GGA-PBE gives a sheet of NbS2 (two layers, turned 180°, S over S) a DOS near EF (about ±0.2 eV) of 0.563 states/eV per atom.
r²SCAN gives a sheet of TaS2 (two layers, turned 180°, S over Ta) a DOS near EF (about ±0.2 eV) of 0.727 states/eV per atom.
DFT-LDA predicts that a two-dimensional (2D) nanosheet of HfSTe (bilayer, 180° twist, Te on top of S) has a DOS near EF (about ±0.2 eV) of 0.236 states/eV per atom.
rSCAN predicts that a two-dimensional (2D) nanosheet of vanadium disulfide (double layer, 180° relative rotation, S facing a hollow of the other layer) has a DOS near EF (about ±0.2 eV) of 0.152 states/eV per atom, a spin polarization near the Fermi level of -58.94 % and a largest on-site spin moment of 0.912 Bohr magnetons.